Simulation summary

According to RPBE//r2SCAN+rVV10, the etch step *AuBr + *Br → AuBr2(g) (the Au is an adatom, and takes Br from the terrace) on Au(111) with 0.9 Br per nm² on its terrace (1.16 nm² cell) (remark: not checked against measurements; a higher saddle may lie on the way; the open-shell product is less sure) has an effective activation energy Ea,eff (largest uphill climb from any state to a later one, desorption included) of 1.22 eV.
According to RPBE//r2SCAN+rVV10, the etch step *AlCl + *Cl → AlCl2(g) (the Al is an adatom, and takes Cl from the terrace) on Al(111) with 5.4 Cl per nm² on its terrace (1.10 nm² cell) (remark: not checked against measurements; another form of the site takes a further ligand with no barrier; the open-shell product is less sure; the saddle may be that of another motion) has an effective activation energy Ea,eff (largest uphill climb from any state to a later one, desorption included) of 1.39 eV.
According to r2SCAN+rVV10 on rescaled rev-vdW-DF2 geometries, inward migration of fluorine at the Al/Rh-terminated (110) surface of RhAl (1.3 F atoms/nm², from its most stable site on the surface to that 2.15 to 4.3 Å deep) (remark: not checked against measurements; has an imaginary mode, so a lower structure may lie near) has an effective barrier for the overall process, ZPE not included of 5.15 eV.
According to r2SCAN+rVV10, the etch step *MoI2 + *I → MoI3(g) (the Mo is an adatom, and takes I from the terrace) on I-covered Mo(110) (3.6 I atoms per nm² on the terrace) (1.12 nm² cell) (remark: not checked against measurements; a higher saddle may lie on the way; another form of the site takes a further ligand with no barrier; the open-shell product is less sure) has an effective activation energy Ea,eff (largest uphill climb from any state to a later one, desorption included) of 6.79 eV.
At the RPBE on rescaled rev-vdW-DF2 geometries level, C migration toward the Al/Sc-terminated (111) face of Al3Sc from just beneath it (1.1 C atoms/nm², from its most stable site up to 2.15 Å deep to that on the surface) (remark: not checked against measurements) shows an effective barrier for the overall process, ZPE not included of 1.14 eV.
At the RPBE on rescaled rev-vdW-DF2 geometries level, inward diffusion of H at the Rh(100) surface (1.7 H atoms/nm², from its most stable site up to 2.15 Å deep to that 2.15 to 4.3 Å deep) shows an effective barrier for the overall process, ZPE not included of 0.36 eV.
At the HSE06-D3(BJ)//r2SCAN+rVV10 level, the etch step *Hf + *OH + HF(g) + H2O(g) → *Hf-F + H2O(g) + H2O(g) (HF turning OH into H2O, with H2O as the proton's relay) on hydroxylated monoclinic HfO2(001) surface bearing 7.6 bridging OH/nm² (1.06 nm² cell) (remark: not checked against measurements; a better way to the gas may need less; a lower path may exist; the barrier may be largely the molecule's release from another site) shows an effective activation energy Ea,eff (largest uphill climb from any state to a later one, desorption included) of 1.76 eV.
At the r2SCAN+rVV10 on rescaled rev-vdW-DF2 geometries level, inward oxygen diffusion at TiSi2(111) (C54 phase, Si-terminated) (axes a < b < c, the most weakly bound atom of an adsorbed layer of 10.3 O atoms/nm² (7 per cell), with the others left on the surface, from its most stable site on the surface to that up to 2.15 Å deep) (remark: not checked against measurements; the clean surface is partly reconstructed; metastable, as a structure with one of the layer's atoms under the surface lies lower) shows an effective barrier for the overall process, ZPE not included of 3.00 eV.